Calculations on an O atom (neighbours Ga at 1.85 Å (which has 4 O), In at 2.03 Å (4 O), In at 2.18 Å (5 O); 2.21 Å from the defect) at an O vacancy (charge +2; the missing O was bonded to 3 In and 1 Ga; nearest metals In at 2.2 Å, In at 2.3 Å, In at 2.5 Å, Ga at 2.6 Å and Ga at 3.1 Å) in amorphous In-Ga-Zn oxide (In:Ga:Zn = 2:1:3) (1 eV broadening, energy scale calibrated to ZnO's measured peak) with r2SCAN with half a core hole (remark: not checked against measurements; a learned potential made the glass) yield an O K-edge XANES peak height (absolute cross section, peak 1 of 4) of 0.78 Mb, an O K-edge XAS peak cross-section (peak 2 of 4) of 0.73 Mb, an O K-edge NEXAFS cross section at the 3rd of 4 maxima of 1.11 Mb and a cross section at the 4th of 4 maxima in the O K-edge XANES of 0.56 Mb.
With r2SCAN with a full core hole, we obtain for an O atom (neighbours Ga at 1.93 Å (which has 4 O), Zn at 1.95 Å (4 O), Zn at 2.00 Å (4 O), Zn at 2.11 Å (5 O); 1.43 Å from the defect) at an O vacancy (charge +2; the missing O was bonded to 1 Ga and 3 Zn; nearest metals Ga at 1.8 Å, Zn at 2.2 Å, Zn at 2.3 Å, Zn at 2.3 Å and Zn at 3.1 Å) in amorphous Ga-Zn oxide (Ga:Zn = 1:2) (1 eV broadening, energy scale calibrated to ZnO's measured peak) (remark: not checked against measurements; a learned potential made the glass) an O K-edge XANES peak height (absolute cross section, peak 1 of 4) of 1.11 Mb, an O K-edge XAS peak cross-section (peak 2 of 4) of 1.04 Mb, an O K-edge NEXAFS cross section at the 3rd of 4 maxima of 0.90 Mb and a cross section at the 4th of 4 maxima in the O K-edge XANES of 0.47 Mb.
With r2SCAN with a full core hole, we obtain for an O atom (neighbours Ga at 1.89 Å (which has 4 O), Ga at 1.97 Å (4 O), In at 2.23 Å (6 O), In at 2.43 Å (5 O); 3.97 Å from the defect) at an O vacancy (charge +2; the missing O was bonded to 2 In and 2 Ga; nearest metals Ga at 2.0 Å, Ga at 2.1 Å, In at 2.6 Å, In at 2.7 Å and In at 3.6 Å) in amorphous oxide of In and Ga in the atomic ratio 3:1 (broadening = 1 eV, energy calibrated to expt. ZnO peak) (remark: not checked against measurements; a learned potential made the glass) an O K-edge XANES peak height (absolute cross section, peak 1 of 2) of 1.37 Mb and an O K-edge XAS peak cross-section (peak 2 of 2) of 0.67 Mb.
With r2SCAN with half a core hole, we obtain for an O atom (neighbours Ga at 1.82 Å (which has 4 O), Zn at 1.99 Å (5 O), Zn at 2.04 Å (6 O), Ga at 2.29 Å (5 O)) in amorphous oxide of Ga and Zn in the atomic ratio 5:1 (quenched, defect-free, sample ID 3, 1 eV broadening applied, energy calibrant: measured ZnO peak) (remark: not checked against measurements; a learned potential made the glass) an O K-edge XANES peak height (absolute cross section, peak 1 of 2) of 1.19 Mb and an O K-edge XAS peak cross-section (peak 2 of 2) of 0.83 Mb.